Calculated properties

Q: What does transition-state theory on r²SCAN+rVV10 give for the reaction C3H9OSi* + H* → C3H10OSi at a full inhibitor layer of (dimethylamino)trimethylsilane (bound by SiMe3(NMe2) + H* → SiC3H9* + C2H7N; 2.8 per nm²) on amorphous SiO2 with 4.1 OH per nm² (1.45 nm² cell) (remark: this method missed its lab check on layers' densities and losses; one patch of a glass that a learned potential made; the slab has a lower form; with estimated vibrations)?
A: The Arrhenius activation energy of desorption of the gaseous product (250 °C) is 0.57 eV, the log10 of the prefactor of desorption of the gaseous product in s⁻¹ (250 °C) is 17.3 and the log10 of the rate constant of desorption of the gaseous product in s⁻¹ (250 °C) is 11.8.

Task: estimate the transition-state theory on r²SCAN+rVV10 result for the reaction O-H* + MoO2(acac)2 → O-MoO2(acac)* + Hacac (MoO2(acac)2 = bis(acetylacetonato)dioxomolybdenum) on β-Si3N4(0001) surface with OH and NH densities of 6.0 and 6.0 nm⁻², respectively (A = 1.50 nm², P = 10 Pa) (remark: not checked against measurements; the slab has a lower form).
Answer: Arrhenius activation energy of desorption of the gaseous product (250 °C) 0.52 eV, log10 of the prefactor of desorption of the gaseous product in s⁻¹ (250 °C) 17.5 and log10 of the rate constant of desorption of the gaseous product in s⁻¹ (250 °C) 12.5

Task: estimate the transition-state theory on rev-vdW-DF2//r²SCAN+rVV10 result for the reaction [C4H9S]* + Ru(tmm)(CO)3 → [C4H9S]Ru(tmm)(CO)2* + CO (Ru(tmm)(CO)3 = tricarbonyl(trimethylenemethane)ruthenium) at a full inhibitor layer of butanethiol (bound by BuSH + OH* → C4H9S* + H2O; 2.7 per nm²), less one molecule per cell, on a-TiO2 slab with 4.1 surface OH per nm² (A = 1.46 nm², P = 10 Pa) (remark: not checked against measurements; one patch of a glass that a learned potential made; with estimated vibrations).
Answer: Arrhenius activation energy of desorption of the gaseous product (250 °C) 0.15 eV and log10 of the rate constant of desorption of the gaseous product in s⁻¹ (250 °C) 12.9

Task: estimate the transition-state theory on optB88-vdW//r²SCAN+rVV10 result for the reaction Ru(dmbd)(CO)3 → Ru(dmbd)(CO)2* + CO (Ru(dmbd)(CO)3 = tricarbonyl(2,3-dimethylbutadiene)ruthenium) on 2×1-reconstructed Si(100) with both atoms of each dimer terminated by one H apiece (A = 1.18 nm², P = 10 Pa) (remark: not checked against measurements; with estimated vibrations).
Answer: Arrhenius activation energy of desorption of the gaseous product (250 °C) 0.17 eV and log10 of the rate constant of desorption of the gaseous product in s⁻¹ (250 °C) 10.7

Task: estimate the transition-state theory on rev-vdW-DF2//r²SCAN+rVV10 result for the reaction OH* + EtOH → OEt* + H2O (EtOH = ethanol) on a-HfO2 slab with 6.7 surface OH per nm² (A = 1.19 nm², P = 10 Pa) (remark: not checked against measurements; one patch of a glass that a learned potential made).
Answer: Arrhenius activation energy of desorption of the gaseous product (250 °C) 0.71 eV and log10 of the rate constant of desorption of the gaseous product in s⁻¹ (250 °C) 9.5

Task: estimate the transition-state theory on optB88-vdW//r²SCAN+rVV10 result for the reaction O-H* + MoCp2H2 → O-MoH2(C5H5)* + CpH (MoCp2H2 = bis(cyclopentadienyl)dihydridomolybdenum) on amorphous WO3 with 4.1 OH/nm² (model of the native oxide on W) (A = 1.46 nm², P = 10 Pa) (remark: not checked against measurements; one patch of a glass that a learned potential made).
Answer: Arrhenius activation energy of desorption of the gaseous product (250 °C) 1.10 eV and log10 of the rate constant of desorption of the gaseous product in s⁻¹ (250 °C) 8.4

Task: estimate the transition-state theory on r²SCAN+rVV10 result for the reaction OH* + EtOH → OEt* + H2O (EtOH = ethanol) on hydroxylated monoclinic ZrO2 (-111) surface with a bridging OH density of 4.5 nm⁻² (A = 1.33 nm², P = 10 Pa) (remark: not checked against measurements; an upper limit).
Answer: Arrhenius activation energy of desorption of the gaseous product (250 °C) 1.24 eV, log10 of the prefactor of desorption of the gaseous product in s⁻¹ (250 °C) 16.9 and log10 of the rate constant of desorption of the gaseous product in s⁻¹ (250 °C) 4.9

Task: estimate the transition-state theory on optB88-vdW//r²SCAN+rVV10 result for the reaction MoCl4* + H2 → MoHCl3* + HCl on wurtzite CoO(0001) with 5.7 bridging OH per nm² (a model of cobalt's native oxide), carrying the product of MoCl5 → MoCl4* + Cl* (1.40 nm² cell, gas at 10 Pa) (remark: not checked against measurements; other bonds change too; the precursor's own reaction is doubtful; this method nearly closes the oxide's gap).
Answer: Arrhenius activation energy of desorption of the gaseous product (250 °C) 0.91 eV and log10 of the rate constant of desorption of the gaseous product in s⁻¹ (250 °C) 6.8